DFT results

crystal, space group, theory, result
Ca3Ni6Sn5, "Immm, No. 71", DFT-r2SCAN, interband ε2 (3 eV) 11; interband ε2 (5 eV) 6.8
Zr3N2, "R-3m, No. 166", DFT-r2SCAN, interband ε2 (3 eV) 9.5; interband ε2 (5 eV) 5.8
Sc2Ni6B, "R-3m, No. 166", DFT-r2SCAN, interband ε2 (0.5 eV) 58; interband ε2 (0.75 eV) 25; interband ε2 (1 eV) 31; interband ε2 (1.25 eV) 32; interband ε2 (1.5 eV) 32; interband ε2 (2 eV) 24
Y4GaTe2Se, "P2/m, No. 10", r2SCAN+rVV10, interband ε2 (3 eV) 6.2; interband ε2 (5 eV) 8.6
BaPt4B4, "I4/m, No. 87", DFT-r2SCAN, interband ε2 (0.5 eV) 39; interband ε2 (0.75 eV) 40; interband ε2 (1 eV) 38; interband ε2 (1.25 eV) 31; interband ε2 (1.5 eV) 24; interband ε2 (2 eV) 17
Pt4AgZn8, "Pmm2, No. 25", DFT-r2SCAN, interband ε2 (3 eV) 11; interband ε2 (5 eV) 6.8
Hf3Au2Al, "Fd-3m, No. 227", DFT-r2SCAN, interband ε2 (0.5 eV) 93; interband ε2 (0.75 eV) 53; interband ε2 (1 eV) 35; interband ε2 (1.25 eV) 31; interband ε2 (1.5 eV) 26; interband ε2 (2 eV) 20
CuAu5Si, P4/mmm, DFT-r2SCAN, interband ε2 (0.5 eV) 84; interband ε2 (0.75 eV) 37; interband ε2 (1 eV) 23; interband ε2 (1.25 eV) 20; interband ε2 (1.5 eV) 13; interband ε2 (2 eV) 8.0
CaPt2Zn3, "P6/mmm, No. 191", DFT-r2SCAN, interband ε2 (3 eV) 6.2; interband ε2 (5 eV) 6.3
Hf4GaSi3, "Pmm2, No. 25", DFT-r2SCAN, interband ε2 (0.5 eV) 46; interband ε2 (0.75 eV) 37; interband ε2 (1 eV) 31; interband ε2 (1.25 eV) 27; interband ε2 (1.5 eV) 22; interband ε2 (2 eV) 19
Y2PdSn, P21/m, DFT-r2SCAN, interband ε2 (3 eV) 7.4; interband ε2 (5 eV) 9.0
Ba2GaSn2, C2/m, DFT-r2SCAN, interband ε2 (0.5 eV) 32; interband ε2 (0.75 eV) 16; interband ε2 (1 eV) 15; interband ε2 (1.25 eV) 15; interband ε2 (1.5 eV) 16; interband ε2 (2 eV) 20